Task: estimate the HSE06 on r²SCAN geometries result for Te_Sb at the Ga core of the 30° Shockley partial dislocation in GaSb (F-43m) (Burgers vector 1/6⟨112⟩, line along ⟨110⟩, glide plane (111), core structure: glide set, with its core atoms paired along the line, one defect per 17.3 Å of line) (remark: the same calculation in r2SCAN missed its lab check in Si; includes the potential of a charged line, which depends on the cell; an electronic state is unsure).
Answer: binding energy to the dislocation (positive = attractive) at a Fermi level 0.1 eV above the VBM 0.30 eV and binding energy to the dislocation (positive = attractive) at a Fermi level 0.69 eV above the VBM 0.30 eV

Task: estimate the r²SCAN on RPBE geometries result for Si on Ni's site at the 1/2⟨110⟩ edge dislocation in Ni (Fm-3m) (Burgers vector 1/2⟨110⟩, line along ⟨112⟩, glide plane (111), one defect per 8.7 Å of line) (remark: this method missed its lab check).
Answer: defect–dislocation binding energy, positive for attraction 0.17 eV